Task: estimate the HSE06 result for Cu1 Ga2 Hf6 [P-62m].
Answer: DOS near EF (about ±0.2 eV) 0.550 states/eV per atom

Q: What does PBEsol give for Cu2 K1 P2 Rb3 [Pm]?
A: The effective mass of electrons is 0.40 mₑ.

Q: What does PBEsol give for Co1 Ni6 Sb1 [P4/mmm] ((110) in-plane biaxial strain of +1%)?
A: The mean atomic volume is 12 Å³/atom.

Task: estimate the PET-OMat-S (machine-learned potential) result for Cd3 Hg1 S2 Se2 [R3m].
Answer: lowest q = 0 optical phonon frequency ν_opt (minus sign if imaginary) 24.05 1/cm